## cyclo[CH(SiH₂)CHCHCHCH]* → cyclo[CH(SiH)CHCHCHCH]* + H* on Si-terminated C54-TiSi₂(111)
harmonic transition-state theory on r2SCAN+rVV10//rev-vdW-DF2 results
remark: the same calculation in rev-vdW-DF2 missed its lab check on barriers
log10 of the rate constant of the forward reaction in s⁻¹ at 200 °C: 9.5
log10 of the rate constant of the forward reaction in s⁻¹ at 300 °C: 10.1
log10 of the rate constant of the forward reaction in s⁻¹ at 400 °C: 10.6
lg(k_rev/s⁻¹) at 300 °C, site-normalised, unit coverages: 7.1